Simulation summary

According to GGA-PBEsol, the (001) surface of Sr2NF (space group Fd-3m) (10.6 Å film) has an EA of 1.54 eV.
According to AM05, a (010)-oriented monoclinic PbSbO2I surface (space group P2_1/m, #11) (10.6 Å film) has an EA of 3.12 eV.
At the HSE12 level, the (11-20) surface of MgCdSSe (space group P3m1) (6.3 Å film) shows an EA of 3.24 eV.
According to SCAN, a free-standing 2D crystal of ordered In0.25Ga0.75Se (remark: doubtful) has an EA of 4.04 eV.
According to SCAN+rVV10, a (11-20)-oriented rhombohedral ZnIn4P4S surface (space group R3m, #160) (4.1 Å film) has an EA of 3.65 eV.
According to EV93, a (010)-oriented monoclinic Cs2Cd2OSe2 surface (space group C2/m, #12) (4.3 Å film) has an EA of 1.34 eV.
At the DFT-LDA level, the (001) surface of SrTeO4 (space group P2/c) (10.6 Å film) shows an EA of 4.32 eV.
At the r²SCAN level, a (11-20)-oriented rhombohedral Cd2Zn2Se3Te surface (space group R3m, #160) (4.2 Å film) shows an EA of 3.47 eV.
At the GGA-PBEsol level, a (10-10)-oriented trigonal Cs3F2Cl surface (space group P-3m1, #164) (15.2 Å film) shows an EA of 1.24 eV.
According to MS1, a (100)-oriented orthorhombic tellurium dioxide surface (space group Ima2, #46) (10.4 Å film) (remark: doubtful: the cells may differ in a second way, such as a distortion that only some of them made, so their differences needn't come from the stated change) has an EA of 4.14 eV.
At the DFT-LDA level, a (001)-oriented tetragonal ordered Sr0.8Ca0.2O surface (space group I4/m, #87) (10.1 Å film) shows an EA of 1.40 eV.
According to rSCAN, a (100)-oriented tetragonal hafnium germanate surface (space group P-42_1m, #113) (9.2 Å film) has an EA of 4.03 eV.